Computed values

## bare (110) face of tungsten, reaction C2H5S* → C2H5* + S* at a full inhibitor layer of diethyl sulfide (bound by Et2S → C2H5S* + C2H5*; 2.7 per nm²), surface cell area 1.48 nm²
transition-state theory on r2SCAN+rVV10 results
remark: this method missed its lab check on layers' densities and losses; the loss may only thin the layer; the product can fall back, so it assumes a further step that takes 1 s; the products may lie far above their lowest places; with estimated vibrations
log10 of the net rate per site in s⁻¹ at 250 °C, for this reaction in the absence of competing ones: 9.3
log10 of the net rate per site in s⁻¹ at 350 °C, for this reaction in the absence of competing ones: 7.8
log10 of the net rate per site in s⁻¹ at 450 °C, for this reaction in the absence of competing ones: 6.6

## OH-terminated wurtzite ZnO(0001) with a bridging hydroxyl density of 5.6 nm⁻², reaction O-H* + Ru(EtCp)2 → O-Ru(EtCp)* + EtCpH (Ru(EtCp)2 = bis(ethylcyclopentadienyl)ruthenium), 1.08 nm² surface unit cell, gas-phase pressure of 10 Pa
transition-state theory on r2SCAN+rVV10 results
remark: this method missed its lab check on sticking probabilities; a higher saddle may lie on the way; the polar slab has an unscreened field
log10 of the net rate per site in s⁻¹ at 150 °C, for this reaction in the absence of competing ones: -12.3
log10 of the net rate per site in s⁻¹ at 250 °C, for this reaction in the absence of competing ones: -9.1
log10 of the net rate per site in s⁻¹ at 350 °C, for this reaction in the absence of competing ones: -7.2
log10 of the net rate per site in s⁻¹ at 450 °C, for this reaction in the absence of competing ones: -6.2

## amorphous WO3 with 4.1 OH per nm² (a model of tungsten's native oxide), carrying the product of O-H* + MoO2Br2 → O-MoO2Br* + HBr, reaction MoO2Br* + H2 → MoHO2* + HBr, 1.46 nm² cell, gas at 10 Pa
transition-state theory on rev-vdW-DF2//r2SCAN+rVV10 results
remark: not checked against measurements; one patch of a glass that a learned potential made
log10 of the net rate per site in s⁻¹ at 150 °C, for this reaction in the absence of competing ones: -9.5
log10 of the net rate per site in s⁻¹ at 250 °C, for this reaction in the absence of competing ones: -7.1
log10 of the net rate per site in s⁻¹ at 350 °C, for this reaction in the absence of competing ones: -5.6
log10 of the net rate per site in s⁻¹ at 450 °C, for this reaction in the absence of competing ones: -4.4

## amorphous HfO2 surface with an OH density of 6.7 nm⁻², reaction InCp → In* + C5H5* (InCp = (cyclopentadienyl)indium), 1.19 nm² surface unit cell, gas-phase pressure of 10 Pa
transition-state theory on r2SCAN+rVV10 results
remark: this method missed its lab check on sticking probabilities; one patch of a glass that a learned potential made; the product can fall back, so it assumes a further step that takes 1 s; with estimated vibrations
log10 of the net rate per site in s⁻¹ at 150 °C, for this reaction in the absence of competing ones: -8.3
log10 of the net rate per site in s⁻¹ at 250 °C, for this reaction in the absence of competing ones: -9.2
log10 of the net rate per site in s⁻¹ at 350 °C, for this reaction in the absence of competing ones: -9.8
log10 of the net rate per site in s⁻¹ at 450 °C, for this reaction in the absence of competing ones: -10.3

## bare TiN(100), reaction Ru(tmm)(CO)3 → Ru(tmm)(CO)2* + CO* (Ru(tmm)(CO)3 = tricarbonyl(trimethylenemethane)ruthenium) at a full inhibitor layer of diethyl disulfide (bound by Et2S2 → 2 C2H5S*; 2.8 per nm²), less one molecule per cell,, 1.78 nm² cell, gas at 10 Pa
transition-state theory on rev-vdW-DF2//r2SCAN+rVV10 results
remark: not checked against measurements; a higher saddle may lie on the way; no saddle was found; other bonds change too; the product can fall back, so it assumes a further step that takes 1 s; the products lie above the transition state; with estimated vibrations
log10 of the net rate per site in s⁻¹ at 150 °C, for this reaction in the absence of competing ones: -25.4
log10 of the net rate per site in s⁻¹ at 250 °C, for this reaction in the absence of competing ones: -23.1
log10 of the net rate per site in s⁻¹ at 350 °C, for this reaction in the absence of competing ones: -21.6

## bare (110) face of molybdenum, reaction MoF6 → MoF4* + F* + F* at a full inhibitor layer of ethanol (bound by EtOH → C2H5O* + ½ H2; 5.9 per nm²), less one molecule per cell,, 1.54 nm² surface unit cell, gas-phase pressure of 10 Pa
transition-state theory on optB88-vdW//r2SCAN+rVV10 results
remark: not checked against measurements; the inhibitors move aside, over an unknown barrier; the product can fall back, so it assumes a further step that takes 1 s; the reference layer relaxed to a lower form; with estimated vibrations
log10 of the net rate per site in s⁻¹ at 250 °C, for this reaction in the absence of competing ones: 0.6
log10 of the net rate per site in s⁻¹ at 400 °C, for this reaction in the absence of competing ones: 0.5
log10 of the net rate per site in s⁻¹ at 550 °C, for this reaction in the absence of competing ones: 0.4

## bare (111) face of rhodium, reaction MoO2Cl2 → MoO2Cl* + Cl* at a full inhibitor layer of (dimethylamino)trimethylsilane (bound by SiMe3(NMe2) → SiC5H14N* + ½ H2; 2.0 per nm²), 0.99 nm² surface unit cell, gas-phase pressure of 10 Pa
transition-state theory on r2SCAN+rVV10 results
remark: not checked against measurements; r2SCAN+rVV10's magnetism here may be an artefact; the product can fall back, so it assumes a further step that takes 1 s; with estimated vibrations
log10 of the net rate per site in s⁻¹ at 250 °C, for this reaction in the absence of competing ones: 2.7
log10 of the net rate per site in s⁻¹ at 400 °C, for this reaction in the absence of competing ones: 4.0
log10 of the net rate per site in s⁻¹ at 550 °C, for this reaction in the absence of competing ones: 3.2

## bare Ru(0001), reaction Ru(acac)3 → C15H20O6Ru* + H* (by C-H scission; Ru(acac)3 = tris(acetylacetonato)ruthenium) at a full inhibitor layer of acetic acid (bound by AcOH → C2H3O2* + ½ H2; 7.6 per nm²), less one molecule per cell,, 1.57 nm² cell, gas at 10 Pa
transition-state theory on rev-vdW-DF2//r2SCAN+rVV10 results
remark: not checked against measurements; assumes that the H is carried off; with estimated vibrations
log10 of the net rate per site in s⁻¹ at 150 °C, for this reaction in the absence of competing ones: -10.9
log10 of the net rate per site in s⁻¹ at 250 °C, for this reaction in the absence of competing ones: -10.1
log10 of the net rate per site in s⁻¹ at 350 °C, for this reaction in the absence of competing ones: -9.6

## bare (111) face of platinum, reaction Hf(NMe2)4 → C8H23HfN4* + H* (by C-H scission; Hf(NMe2)4 = tetrakis(dimethylamido)hafnium) at a full inhibitor layer of butanal (bound by butanal → C4H7O* + ½ H2; 5.4 per nm²), 1.67 nm² surface unit cell, gas-phase pressure of 10 Pa
transition-state theory on optB88-vdW//r2SCAN+rVV10 results
remark: not checked against measurements; a product has no bond to the surface, and might desorb; an unconfirmed saddle; assumes that the H is carried off; the inhibitors move aside, over an unknown barrier; the reference layer relaxed to a lower form; with estimated vibrations
log10 of the net rate per site in s⁻¹ at 150 °C, for this reaction in the absence of competing ones: -18.4
log10 of the net rate per site in s⁻¹ at 250 °C, for this reaction in the absence of competing ones: -16.1
log10 of the net rate per site in s⁻¹ at 350 °C, for this reaction in the absence of competing ones: -14.4

## amorphous SiO2 surface with an OH density of 4.1 nm⁻², reaction O-H* + Ru(tmm)(CO)3 → O-Ru(CO)3(tmm·H)* (Ru(tmm)(CO)3 = tricarbonyl(trimethylenemethane)ruthenium) at a full inhibitor layer of phenylphosphonic acid (bound by PhPO3H2 + OH* → PC6H6O3* + H2O; 3.4 per nm²), 1.45 nm² surface unit cell, gas-phase pressure of 10 Pa
transition-state theory on ωB97M-V//r2SCAN+rVV10 results
remark: not checked against measurements; a surface atom is drawn up, over an unknown barrier; from a constrained structure, not a true saddle; one patch of a glass that a learned potential made; the final products' energy is unknown; the slab has a lower form; with estimated vibrations
log10 of the net rate per site in s⁻¹ at 150 °C, for this reaction in the absence of competing ones: -49.5
log10 of the net rate per site in s⁻¹ at 250 °C, for this reaction in the absence of competing ones: -40.4
log10 of the net rate per site in s⁻¹ at 350 °C, for this reaction in the absence of competing ones: -34.1

## Si0.5Ge0.5(100), with OH on each dimer's Si and H on its Ge, on alternate sides of the row, reaction Ge-H* + MoCl5 → Ge-MoCl4* + HCl, 1.22 nm² cell, gas at 10 Pa
transition-state theory on r2SCAN+rVV10 results
remark: this method missed its lab check on sticking probabilities; a higher saddle may lie on the way; an unconfirmed saddle; one random arrangement of the alloy; with estimated vibrations
log10 of the net rate per site in s⁻¹ at 150 °C, for this reaction in the absence of competing ones: 3.4
log10 of the net rate per site in s⁻¹ at 250 °C, for this reaction in the absence of competing ones: 4.1
log10 of the net rate per site in s⁻¹ at 350 °C, for this reaction in the absence of competing ones: 4.1
log10 of the net rate per site in s⁻¹ at 450 °C, for this reaction in the absence of competing ones: 4.0

## Si(100)-(2×1), with one NH2 and one H on each dimer, and every NH2 on the same side of the row, reaction Si-H* + RuO4 → Si-(RuO4·H)*, 1.18 nm² cell, gas at 10 Pa
transition-state theory on HSE06-D3(BJ)//r2SCAN+rVV10 results
remark: r2SCAN+rVV10 missed its lab check on sticking probabilities; a lower path may exist; a lower, reacted state exists; an electron probably moves on adsorption; its electronic state is in doubt
log10 of the net rate per site in s⁻¹ at 150 °C, for this reaction in the absence of competing ones: 4.3
log10 of the net rate per site in s⁻¹ at 250 °C, for this reaction in the absence of competing ones: 4.2
log10 of the net rate per site in s⁻¹ at 350 °C, for this reaction in the absence of competing ones: 4.1
log10 of the net rate per site in s⁻¹ at 450 °C, for this reaction in the absence of competing ones: 4.0